Calculated properties

formula & symmetry & case & theory & remark & Epl of the lowest plasmon mode (best-conducting or average polarization) [eV] \\
\hline
NaCaAl4 & F-43m & wavelength: 633, thickness: 10 & PBEsol, for the best-conducting or the mean polarisation & - & 12.57 \\
HfTaB4 & Immm & - & r2SCAN, for the best-conducting or the mean polarisation & above a zero of ε1 at 2.80 eV that is too damped to count & 23.08 \\
ZnC5 & P-3m1 & - & r2SCAN+rVV10, for the best-conducting or the mean polarisation & - & 7.63 \\
PdTe2 & P-3m1 & - & r2SCAN, for the best-conducting or the mean polarisation & - & 18.32 \\
Na2Ca2Ta3O10 & I4/mmm & - & r2SCAN+rVV10, for the best-conducting or the mean polarisation & - & 1.66 \\
ordered Rb0.5K0.5Sn2 & Imm2 & - & r2SCAN, for the best-conducting or the mean polarisation & above a zero of ε1 at 0.65 eV that is too damped to count & 11.05 \\
CaInTe2 & I41/amd & - & r2SCAN+rVV10, for the best-conducting or the mean polarisation & - & 1.33 \\
CaTl5PbH & P4/nmm & wavelength: 633, thickness: 10 & r2SCAN+rVV10, for the best-conducting or the mean polarisation & - & 10.11 \\